First-principles data

formula  symmetry  system  theory  remark  result  experiment
GaAlNP  Pmm2  +1% biaxial strain in the (001) plane, other dimensions held  GGA-PBE  doubtful  DOS within ~0.2 eV of EF 0.029 states/eV per atom  -
Ga4N2PAs  P3m1  +0.75% strain applied along the [0001] axis  DFT-LDA  -  DOS within ~0.2 eV of EF 0.073 states/eV per atom; elastic strain energy 0.623 meV atom⁻¹; tension-positive uniaxial stress 1.520 GPa  -
ScAuSi  P-6m2  -1.5% biaxial strain in the (0001) plane  WC  doubtful: the average over energy may be far from the value at the Fermi level itself, and can even change the other way  DOS within ~0.2 eV of EF 0.350 states/eV per atom  -
Ag3Cu2NiSn2  Pm  +3% biaxial strain in the (001) plane  GGA-PBE  -  DOS within ~0.2 eV of EF 0.358 states/eV per atom  -
ZrWTe8  P422  -  SCAN  -  DOS within ~0.2 eV of EF 0.260 states/eV per atom  -
WSi  P-6m2  -  PBEsol+SOC  -  DOS within ~0.2 eV of EF 0.327 states/eV per atom; mean Fermi velocity ⟨vF⟩ 4.545 10⁵ m/s  -
TaSi  Pnma  -  LAK  -  DOS within ~0.2 eV of EF 0.450 states/eV per atom  -
ZnAl2  P-3m1  -3% biaxial strain in the (0001) plane, other dimensions held  GGA-PBE  -  DOS within ~0.2 eV of EF 0.349 states/eV per atom; mean Fermi velocity ⟨vF⟩ 12.54 10⁵ m/s; elastic strain energy 21.78 meV atom⁻¹; mean in-plane stress σ∥ (positive = tensile) -7.245 GPa  -
rock-salt TiN  Fm-3m  -  GGA-PBE  -  DOS within ~0.2 eV of EF 0.406 states/eV per atom; mean Fermi velocity ⟨vF⟩ 7.284 10⁵ m/s; orientationally averaged unscreened plasma frequency 7.874 eV; direction-averaged ρλ 5.961 10⁻¹⁶ Ω m²  plasma energy = 7 eV
Zn4ZrP2As2  P4/mmm  -  r2SCAN+SOC  -  DOS within ~0.2 eV of EF 0.130 states/eV per atom  -
Ti3Mo2Cu5  P3m1  pressure: 10 GPa  GGA-PBEsol  -  DOS within ~0.2 eV of EF 0.888 states/eV per atom  -
Zr2TaNb2N5  R3m  -  WC  -  DOS within ~0.2 eV of EF 0.416 states/eV per atom  -
NbMoSe3Te  P3m1  (0001) in-plane biaxial strain of +0.8%  PBE+D3(BJ)  -  DOS within ~0.2 eV of EF 0.633 states/eV per atom; elastic strain energy 1.139 meV atom⁻¹; mean in-plane stress σ∥ (positive = tensile) 1.383 GPa  -
cubic Laves phase TaCo2  -  -  r2SCAN meta-GGA  -  DOS within ~0.2 eV of EF 0.763 states/eV per atom; spin polarisation of the electronic states near the Fermi level 22.74 %; maximum site-projected spin moment 1.436 Bohr magnetons  -
CaCu5  P6/mmm  (0001) in-plane biaxial strain of +1.5%  r2SCAN meta-GGA  -  DOS within ~0.2 eV of EF 0.388 states/eV per atom; mean in-plane stress σ∥ (positive = tensile) 1.875 GPa  -
Hf4C3N  R-3m  +1% biaxial strain in the (0001) plane  GGA-PBE  -  DOS within ~0.2 eV of EF 0.147 states/eV per atom; elastic strain energy 4.094 meV atom⁻¹; mean in-plane stress σ∥ (positive = tensile) 5.344 GPa  -
CdSnSTe  P4/mmm  constrained to the PbSnSTe lattice  DFT-LDA  -  DOS within ~0.2 eV of EF 0.220 states/eV per atom; mean Fermi velocity ⟨vF⟩ 7.064 10⁵ m/s  -
Zr2CSn MAX phase  P63/mmc  +1.5% biaxial strain in the (0001) plane  GGA-PBEsol  -  DOS within ~0.2 eV of EF 0.380 states/eV per atom; elastic strain energy 5.766 meV atom⁻¹; mean in-plane stress σ∥ (positive = tensile) 3.669 GPa  -
Cs2AuBiBr6  P4/mmm  pressure: 3 GPa  GGA-PBEsol  doubtful  DOS within ~0.2 eV of EF 0.151 states/eV per atom  -
Zn2PCl  P-4m2  constrained to the Ni2PCl lattice  r2SCAN meta-GGA  -  DOS within ~0.2 eV of EF 0.320 states/eV per atom  -
AuTlH4  Cmmm  -  rev-vdW-DF2  -  DOS within ~0.2 eV of EF 0.083 states/eV per atom  -
NbMoS4  Cm  constrained to the NbMoSe4 lattice  r2SCAN+rVV10+SOC  -  DOS within ~0.2 eV of EF 0.369 states/eV per atom  -
NbTa3  P4/mmm  constrained to the NbMo3 lattice  LDA (VWN)  -  DOS within ~0.2 eV of EF 1.187 states/eV per atom; mean Fermi velocity ⟨vF⟩ 5.894 10⁵ m/s  -
Ni2Ge  P6_3/mmc  pressure: 10 GPa  rVV10  -  DOS within ~0.2 eV of EF 0.574 states/eV per atom  -